DFT results

r²SCAN+rVV10 run on a single Ti adatom on Ag(111) finished: dTS(ad–Ag), shortest, lowest-barrier hop = 2.67 Å, adatom z coordinate at the saddle point of the easiest hop, with the clean surface's topmost atom at z = 0 = 2.06 Å, Bader charge at the saddle point for the most favorable hop = 0.83 e, absolute Hirshfeld spin moment of the adatom at the saddle point of the easiest hop = 2.41 Bohr magnetons
r²SCAN+rVV10 run on a single Mo adatom on one layer of pseudomorphic Ag on Ru(0001) (remark: the added element's arrangement is assumed) finished: dTS(ad–Ag), shortest, lowest-barrier hop = 2.78 Å, adatom z coordinate at the saddle point of the easiest hop, with the clean surface's topmost atom at z = 0 = 2.32 Å, Bader charge at the saddle point for the most favorable hop = 0.40 e, absolute Hirshfeld spin moment of the adatom at the saddle point of the easiest hop = 4.61 Bohr magnetons